According to r2SCAN, Mg_Si at an a-type edge threading dislocation in SiC (P6_3mc) (4H, Burgers vector b = 1/3⟨11-20⟩, dislocation line ∥ [0001], (1-100) glide plane, most stable core found, one defect every 10.1 Å along the dislocation) (remark: this method missed its lab check in Si; may not be converged with the cell's size; a better reconstructed core would probably bind less) has a binding energy to the dislocation (positive = attractive) at a Fermi level 0.69 eV above the VBM of 4.15 eV and a binding energy to the dislocation (positive = attractive) at a Fermi level 1.38 eV above the VBM of 2.94 eV.